Simulation summary

[PBEsol] a single Co adatom on Ta(110) with Co in a quarter of its top layer (remark: functionals disagree on its spin; the added element's arrangement is assumed): nearest Ta neighbor distance in the transition-state geometry of the most favorable hop = 2.28 Å, Δz from the clean surface's topmost atom, at the saddle point of the hop with the lowest activation energy = 1.75 Å, net atomic charge from Bader analysis at the saddle of the easiest hop = -0.50 e, magnitude of the adatom's Hirshfeld spin moment at the transition state of the lowest-barrier hop = 0.82 Bohr magnetons